Simulation summary

crystal	case	method	remark	result
gas-phase protolytic ligand exchange SiH2(N(CH3)2)(OH) + H2O → SiH(N(CH3)2)(OH)2 + H2	-	ωB97X-D3(BJ)	-	Δ_rS(298 K, 1 bar) -31.6 J/(mol K); zero-point energy correction to the reaction enthalpy -13.4 kJ/mol
gas-phase formation of InH3 and SiH3F from InH2F and SiH4 via ligand exchange	-	ωB97X-D3(BJ)	-	Δ_rS(298 K, 1 bar) -2.1 J/(mol K); zero-point energy correction to the reaction enthalpy -1.4 kJ/mol
silylation channel of the gas-phase MoI4 + SiHCl3 reaction leading to Mo(SiCl3)I3 + HI	-	ωB97X-D3(BJ)	-	Δ_rS(298 K, 1 bar) -16.0 J/(mol K); zero-point energy correction to the reaction enthalpy -8.2 kJ/mol
the gas-phase ligand exchange MoCp(CO)2(NO) + Al(CH3)3 → Mo(CH3)(CO)2(NO) + Al(CH3)2Cp	-	ωB97X-D3(BJ)	-	Δ_rS(298 K, 1 bar) 29.8 J/(mol K); zero-point energy correction to the reaction enthalpy -6.5 kJ/mol
gas-phase formation of TaH3I2 and BH2I from TaH2I3 and BH3 via ligand exchange	-	ωB97X-D3(BJ)	-	Δ_rS(298 K, 1 bar) 36.0 J/(mol K); zero-point energy correction to the reaction enthalpy -3.0 kJ/mol
the gas-phase protolysis PtF6 + HCl → PtClF5 + HF	-	ωB97X-D3(BJ)	-	Δ_rS(298 K, 1 bar) 15.2 J/(mol K); zero-point energy correction to the reaction enthalpy 2.6 kJ/mol
the gas-phase oxidative addition Rh(C2H4)2(acac) + HBr → RhH(C2H4)2(acac)Br	acac: acetylacetonate	ωB97X-D3(BJ)	-	Δ_rS(298 K, 1 bar) -130.3 J/(mol K); zero-point energy correction to the reaction enthalpy 9.7 kJ/mol
gas-phase reaction RuOF3I + HI → RuOF2I2 + HF	-	ωB97X-D3(BJ)	-	Δ_rS(298 K, 1 bar) -5.1 J/(mol K); zero-point energy correction to the reaction enthalpy 5.5 kJ/mol
gas-phase reaction Ru(acac)2(CO) + SiH3NHSiH3 → RuH(N(SiH3)2)(acac)2(CO)	second reactant: a molecular model of an imide bridge; surface modeled: silicon nitride; acac: acetylacetonate	ωB97X-D3(BJ)	a species has a lower, rearranged form; the path may end in a higher isomer of the product	Δ_rS(298 K, 1 bar) -201.0 J/(mol K); zero-point energy correction to the reaction enthalpy 1.1 kJ/mol
gas-phase reaction SiBr2(OH)2 + H2O → SiBr(OH)3 + HBr	-	ωB97X-D3(BJ)	-	Δ_rS(298 K, 1 bar) -8.5 J/(mol K); zero-point energy correction to the reaction enthalpy -5.3 kJ/mol
gas-phase ligand exchange Ti(N(CH3)2)3Cp + AlCl3 → Ti(N(CH3)2)2CpCl + Al(N(CH3)2)Cl2	-	ωB97X-D3(BJ)	-	Δ_rS(298 K, 1 bar) 3.0 J/(mol K); zero-point energy correction to the reaction enthalpy 4.1 kJ/mol
gas-phase formation of SiHClI2 and SnHCl3 from SiH2I2 and SnCl4 via ligand exchange	-	ωB97X-D3(BJ)	-	Δ_rS(298 K, 1 bar) 16.6 J/(mol K); zero-point energy correction to the reaction enthalpy -1.6 kJ/mol
gas-phase reaction AlMeCl2 + H2O → AlMeCl(OH) + HCl	-	PBE0-D3(BJ)	not checked against measurements	ΔS_rxn at 298 K and 1 bar -10 J/(mol K)
gas-phase formation of BBr2CH2CH3 and Al(C2H5)2Br from BBr3 and Al(C2H5)3 via ligand exchange	-	ωB97X-D3(BJ)	-	Δ_rS(298 K, 1 bar) 9.2 J/(mol K); zero-point energy correction to the reaction enthalpy 5.8 kJ/mol
gas-phase reaction in which PH3 adds oxidatively to the acetylacetonato complex Rh(acac)(CO) to produce RhH(acac)(PH2)(CO)	acac: acetylacetonate	ωB97X-D3(BJ)	the bond is only partly broken in the product	Δ_rS(298 K, 1 bar) -150.6 J/(mol K); zero-point energy correction to the reaction enthalpy 6.9 kJ/mol
the gas-phase abstraction Rh(Me-amd)(CO)2 + NH2 → Rh(CH3NC(CH3)NCH2)(CO)2 + NH3	Me-amd: N,N'-dimethylacetamidinate	ωB97X-D3(BJ)	-	Δ_rS(298 K, 1 bar) -8.7 J/(mol K); zero-point energy correction to the reaction enthalpy 7.4 kJ/mol